Compound & System & Functional & Remark & Desorption energy of the gaseous product [eV] \\
\hline
amorphous SiO2 with 4.1 F per nm² & etch step (*O)SiF3 + Cl2(g) → *OCl + SiClF3(g) (Cl2 breaking the last Si-O back bond; once the site has reacted with 2 HF), at a site where one Si atom starts bonded to F at 1.56, F at 1.57, F at 1.57, O at 1.60 Å, 1.45 nm² cell & r2SCAN+rVV10 & not checked against measurements; a better way to the gas may need less; one patch of a glass that a learned potential made; one site of one small amorphous model; the surface is metastable, as it has a lower form & 0.32 \\